Q: What does PBEsol give for the band of the antisymmetric Hf-N stretch of N bonded to two C and Hf (mixed with the rock of CH3 bonded to N; symmetric N-C stretch of CH3 bonded to N; 2 modes per cell) at the reacting site after the step O-H* + Hf(NMe2)4 → O-Hf(NMe2)3* + HNMe2 on (0001) surface of β-Si3N4 bearing 6.0 OH and 6.0 NH per square nanometer (1.5 nm² cell) (remark: the product may have lower forms)?
A: The mean length of the stretching bonds is 2.009 Å.

Q: What does transition-state theory on r2SCAN+rVV10 give for the reaction Zn-O + H2O → Zn-OH + H-O of one molecule with one Zn-O bond in ZnSnO3 with an amorphous structure (at one 1.98 Å bond picked for a low product, with the attacked Zn bonded to 5 O, and the leaving O to 2 Zn and 2 Sn at angles of 94°, 102° and 108° to the bond) (remark: not checked against measurements; a learned potential made the glass; other bonds change too; may be several orders of magnitude too high; the search is unsure in glasses with a metal; includes the molecule's move from another atom, where it may react more easily; the attacked bond doesn't fully break; no tunnelling or back reaction)?
A: The log10 of the rate constant in s⁻¹ (once the molecule is beside the bond, 25 °C) is -12.0.

Q: What does ωB97X-D3(BJ) give for the gas-phase reaction MoO2Br2 + Si(NH2)3 → MoOBr2 + Si(O)(NH2)3 (second reactant: a molecular model of a K centre, which is a threefold Si with an unpaired electron; surface modeled: silicon nitride)?
A: The Hirshfeld charge on the Mo in the first product is 0.67 e, the Si-O distance (new bond in the second product) is 1.67 Å, the Si-O Mayer bond order (new bond in the second product) is 1.16 and the Hirshfeld charge on the Si in the second product is 0.47 e.

Q: What does HSE06 give for an O vacancy with added S near the interface of amorphous Al2O3 on amorphous InGaZnO4 (0.2 Å into the amorphous InGaZnO4 from interface 1) (remark: one site in one model; shallow levels aren't counted; the passivant doesn't stay bonded at the defect; the defect moves or rebonds away from this site; includes a wider rearrangement of the stack; a more oxidized form may be more stable; its depth differs with its charge)?
A: The stable charge with the Fermi level at the VBM of amorphous InGaZnO4 is 6 e.

Task: estimate the r2SCAN ΔSCF on r2SCAN+rVV10 geometries result for a C atom (in C2H6Al; bonded to 3 H and Al; C-Al 1.99 Å) of the adsorbed product of the step O-H* + AlMe3 → O-AlMe2* + CH4 on (111) facet of Y2O3 in the bixbyite structure, hydroxylated to 3.1 bridging OH per nm² (coverage 0.52 per nm²) (remark: not checked against measurements; the product may have lower forms).
Answer: core-level C 1s binding-energy shift (relative to C bonded to 3 H and Al in gaseous AlMe3) -1.97 eV, initial-state part of the C 1s shift (relative to C bonded to 3 H and Al in gaseous AlMe3) -1.03 eV and final-state (screening) part of the C 1s shift (relative to C bonded to 3 H and Al in gaseous AlMe3) -0.94 eV

Task: estimate the DD-PBE0 on r2SCAN geometries result for an additional silver atom in the amorphous GeSe2 matrix (charge +1, mean over cells) (remark: not checked against measurements; a learned potential made the glass; the guest binds to a flaw of the glass in some cells).
Answer: barrier to migrate 10 Å from its lowest site 0.63 eV

Task: estimate the RPBE//r2SCAN+rVV10 result for the reaction Ga* + F* + Zn(C2H5)2(g) → Ga(C2H5)* + ZnF(C2H5)(g) at the added Ga atom (originally bonded to 6 F) on GaF3(01-12) surface with one added formula unit of GaF3 (2.01 nm² cell) (remark: not checked against measurements).
Answer: reaction energy of the ligand's uptake -0.83 eV

Q: What does PBEsol ΔSCF on r2SCAN geometries give for a defect pair of silicon incorporated on the gallium sublattice and sulfur incorporated on the arsenic sublattice in zinc-blende AsGa (F-43m) (charge 0, atom: S with 3 Ga at 2.34 to 2.35 Å, part of the defect) (remark: such values missed their lab check, which had only other elements; one k-point can split like atoms by about 0.3 eV)?
A: The core-level S 2p binding-energy shift (relative to S on As's site at charge +1) is -1.07 eV.